First-principles data

Crystal & Space group & System & Functional & Result \\
\hline
K2SnZn2Te4 & C2/m & - & HSE06 & lowest optical phonon at the zone centre (negative if imaginary) 39.99 cm⁻¹ \\
Mo2Si3C5 & R3m & (0001) plane strained biaxially by +2% & PBEsol & lowest optical phonon at the zone centre (negative if imaginary) 75.42 cm⁻¹ \\
Sr2ScWS3O3 & Cm & - & r2SCAN & lowest optical phonon at the zone centre (negative if imaginary) 31.45 cm⁻¹ \\
CaLaRhNi & Amm2 & - & PBEsol & lowest optical phonon at the zone centre (negative if imaginary) 83.64 cm⁻¹ \\
Sc2Co3Ga & R-3m & +1% strain along the [1-100] axis, no transverse cell relaxation & r2SCAN & lowest optical phonon at the zone centre (negative if imaginary) 82.26 cm⁻¹ \\
CsBeBrCl2 & Cc & +2.4% uniaxial strain along [100] & r2SCAN & lowest optical phonon at the zone centre (negative if imaginary) 35.20 cm⁻¹; mean electronic relative permittivity 2.521; long-wavelength refractive index (mean over directions) 1.588 \\
TaNb2Co2Mo & Cmmm & - & SG4 & lowest optical phonon at the zone centre (negative if imaginary) 66.92 cm⁻¹ \\
TaVNbRu & P4mm & - & HSEsol & lowest optical phonon at the zone centre (negative if imaginary) 139.0 cm⁻¹ \\
Cs3Br2I & P-3m1 & - & SevenNet-0 (machine-learned potential) & lowest optical phonon at the zone centre (negative if imaginary) 30.50 cm⁻¹ \\
Ga3NAs2 & P3m1 & (10-10) plane strained biaxially by -1.2% & MACE-MPA-0 (machine-learned potential) & lowest optical phonon at the zone centre (negative if imaginary) 54.53 cm⁻¹ \\
La3NiAg2 & P4/mmm & same cell size and shape as Y3NiAg2 & r2SCAN & lowest optical phonon at the zone centre (negative if imaginary) 40.20 cm⁻¹ \\
Lu2CrO6 & I-42m & same cell size and shape as Lu2MoO6 & HSE06 & lowest optical phonon at the zone centre (negative if imaginary) 73.50 cm⁻¹ \\